Calculated properties

* VTiO3 (R-3): r²SCAN+U mean net atomic charge of Ti from Bader analysis 2.30 e, mean net atomic charge of V from Bader analysis 1.63 e, mean net atomic charge of O from Bader analysis -1.31 e